Computed values

## 3R-MoS2, interstitial nitrogen atom (N_i)
DD-RSH-CAM results
r_min(N–S), charge state q = 0: 1.63 Å
r_min(N–S), charge state q = -1: 1.65 Å